Calculated properties

ωB97M-V//r2SCAN+rVV10 run on α-cristobalite SiO2(101) at a surface fluorine density of 4.9 nm⁻², ligand transfer F* + TiBr4 → Br* + TiFBr3, which hands Br to a top Si atom (originally bonded to 3 O and 1 F), 1.63 nm² surface cell (remark: r2SCAN+rVV10 missed its lab check on barriers) finished: activation barrier relative to the adsorbed state = 1.33 eV, saddle-point energy relative to the separated reactants = 0.93 eV, reverse barrier height referenced to the adsorbed products = 1.06 eV, overall barrier including desorption (largest rise from any state to a later one) = 1.33 eV